{"compound": "amorphous InGaZnO4 of low density (5.24 g/cm³)", "system": "In atom (neighbours O at 2.01, 2.07, 2.10 and 2.11 Å; nearest metal Zn at 3.02 Å; 4.81 Å from the defect) at an O vacancy holding one H (charge 0; as H on metal; the missing O was bonded to 2 In and 2 Zn; nearest metals Zn at 1.8 Å, Zn at 2.0 Å, Ga at 3.3 Å, In at 3.3 Å and In at 3.4 Å)", "method": "HSE06 on r²SCAN geometries", "remark": "not checked against measurements; a learned potential made the glass; it may ionize in a larger cell; this method's Ga and In couplings were 30 to 70% too small in two measured radicals; the isotropic part lacks core polarization; this form is never the stable one in HSE06", "isotropic ¹¹⁵In hyperfine coupling [MHz]": 45.6, "principal ¹¹⁵In hyperfine value (smallest in size) [MHz]": 44.9, "principal ¹¹⁵In hyperfine value (middle in size) [MHz]": 45.1, "principal ¹¹⁵In hyperfine value (largest in size) [MHz]": 46.9}